Simulation summary

α-cristobalite SiO$_2$(101) with a single-silanol surface concentration of 4.9 × 10¹⁴ cm⁻², reaction Ga-O-H* + SiH(NMe2)3 → Ga-O-SiH(NMe2)2* + HNMe2 (next cycle's ligand exchange; following O-H* + GaMe3 → O-GaMe2* + CH4 and then O-GaMe2* + H2O → O-GaMe(OH)* + CH4 and then O-GaMe(OH)* + H2O → O-Ga(OH)2* + CH4; the grafted Ga is bonded to one O and one OH of the surface), 1.63 nm² surface cell by r2SCAN+rVV10 (remark: not checked against measurements; includes a rearrangement after desorption; the by-product is still bonded; the starting surface has a lower form) → desorption energy of the gaseous product -0.32 eV